Computed values

Task: estimate the ωB97M-V//PBE0-D3(BJ) result for the gas-phase reaction V(NtBu)(OiPr)3 → V(NtBu)H(OiPr)2 + Me2CO (remark: not checked against measurements).
Answer: ΔrH(298 K) 161.3 kJ/mol, reaction Gibbs free energy at 298 K and 1 bar 101 kJ/mol, reaction Gibbs free energy at 500 K and 1 bar 58 kJ/mol and reaction Gibbs free energy at 700 K and 1 bar 16 kJ/mol

Q: What does rev-vdW-DF2//PBE0-D3(BJ) give for the gas-phase reaction CH3C(CH2)CCH → CH2C(CH2)CCH + H (remark: not checked against measurements)?
A: The heat of reaction, ΔH, at 298 K is 368.0 kJ/mol.

Q: What does CCSD(T)//ωB97X-D3(BJ) give for the ligand-exchange pathway from RhCl(CO)2 + AlI3 to RhI(CO)2 + AlClI2 in the gas phase (remark: not checked against measurements)?
A: The reaction enthalpy ΔHr (298 K) is -43.6 kJ/mol.

Task: estimate the ωB97M-V//PBE0-D3(BJ) result for the gas-phase reaction RhCl(cod) + NH3 → Rh(NH2)(cod) + HCl (cod: 1,5-cyclooctadiene) (remark: not checked against measurements).
Answer: ΔrH(298 K) 130.0 kJ/mol, reaction Gibbs free energy at 298 K and 1 bar 131 kJ/mol, reaction Gibbs free energy at 500 K and 1 bar 131 kJ/mol and reaction Gibbs free energy at 700 K and 1 bar 129 kJ/mol

Task: estimate the r²SCAN-D4//PBE0-D3(BJ) result for the gas-phase reaction BiH2(NiPr2) → BiH2(NHiPr) + propene (remark: not checked against measurements).
Answer: ΔrH(298 K) 61.0 kJ/mol

Task: estimate the r²SCAN-D4//ωB97X-D3(BJ) result for the gas-phase oxidative addition of H2 to RhCl(CO)2 to form RhH2Cl(CO)2 (remark: the same calculation in ωB97M-V missed its lab check on transition metals' reaction enthalpies; a species has a lower, rearranged form).
Answer: reaction enthalpy ΔHr (298 K) -27.9 kJ/mol

Task: estimate the ωB97M-V//ωB97X-D3(BJ) result for the gas-phase silylation IrH(CO)4 + SiH4 → Ir(SiH3)(CO)4 + H2 (remark: not checked against measurements).
Answer: reaction enthalpy ΔHr (298 K) -21.7 kJ/mol, free enthalpy of reaction ΔrG at 100 °C and 1 bar -13.5 kJ/mol, free enthalpy of reaction ΔrG at 200 °C and 1 bar -11.2 kJ/mol, free enthalpy of reaction ΔrG at 300 °C and 1 bar -9.0 kJ/mol and free enthalpy of reaction ΔrG at 400 °C and 1 bar -7.1 kJ/mol

Task: estimate the r²SCAN-D4//ωB97X-D3(BJ) result for MoO2Br2 + SiH2Cl2 → MoO2(SiHCl2)Br + HBr (silylation, gas phase) (remark: not checked against measurements; a species has a lower, rearranged form).
Answer: reaction enthalpy ΔHr (298 K) 129.2 kJ/mol

Q: What does CCSD(T)//PBE0-D3(BJ) give for the gas-phase reaction Ru(tmm)(CO)3 → Ru(tmm)(CO)2 + CO (tmm: trimethylenemethane) (remark: the same calculation in ωB97M-V missed its lab check)?
A: The heat of reaction, ΔH, at 298 K is 182.1 kJ/mol.

Q: What does ωB97M(2)//PBE0-D3(BJ) give for the gas-phase reaction IrH(PF3)4 → Ir(PF3)4 + H (remark: not checked against measurements)?
A: The heat of reaction, ΔH, at 298 K is 357.4 kJ/mol.

Q: What does ωB97M-V//ωB97X-D3(BJ) give for the formation of Rh(N(CH3)2)(PF3)2 and SiH3Cl from RhCl(PF3)2 and SiH3N(CH3)2 by gas-phase ligand exchange (remark: not checked against measurements)?
A: The reaction enthalpy ΔHr (298 K) is 34.1 kJ/mol, the free enthalpy of reaction ΔrG at 100 °C and 1 bar is 41.6 kJ/mol, the free enthalpy of reaction ΔrG at 200 °C and 1 bar is 43.9 kJ/mol, the free enthalpy of reaction ΔrG at 300 °C and 1 bar is 46.2 kJ/mol and the free enthalpy of reaction ΔrG at 400 °C and 1 bar is 48.6 kJ/mol.

Q: What does CCSD(T)//PBE0-D3(BJ) give for the gas-phase reaction GeH3(SMe) → GeH2 + MeSH (remark: not checked against measurements)?
A: The ΔrH(298 K) is 186.3 kJ/mol.